Calculated properties

When Ag3Sc2Se6Sn in C2/m is calculated with r²SCAN, the Ag 4d electron count per atom (filled states) is 9.9, the occupied Ag 4d band center relative to the Fermi level is -3.73 eV, the Sc 3d electron count per atom (filled states) is 1.6, the Sn 5s electron count per atom (filled states) is 1.6, the occupied Sn 5s band center relative to the Fermi level is -6.42 eV and the Sn 5p electron count per atom (filled states) is 1.9.